{"formula": "ZrTiGe2", "sg": "P2/m", "xc": "r²SCAN", "mean bond length between the Zr site and its 12 nearest neighbours [Å]": 3.007}